DFT results

- BaIn2 (No. 74), (101) surface plane, top layer Ba, then 2 In: r2SCAN meta-GGA E_vac − E_F 2.2 eV
- PtSnSe (No. 29), (100) surface plane, top layer SnSe, then 2 Pt: r2SCAN meta-GGA surface formation energy 1.0 J m-2
- zinc blende CoN, (110) surface plane, top layer a half layer of CoN, then CoN: r2SCAN meta-GGA surface formation energy 1.6 J m-2
- V5Si3 (I4/mcm), (100) surface, ending in V over Si: r2SCAN meta-GGA surface formation energy 2.8 J m-2